Calculated properties

rev-vdW-DF2//r2SCAN+rVV10 gives ZrCp(NMe2)3 adsorbed on hydroxylated anatase TiO2(001), with 4.7 terminal OH per nm² (coverage 0.78 per nm², reacted: ZrC11H24N3 (with H from the surface, on O)) (remark: not checked against measurements; the real surface's reconstruction is left out; other products may be lower) an energy change on reactive adsorption of the gas-phase molecule (negative if exothermic) of -1.90 eV.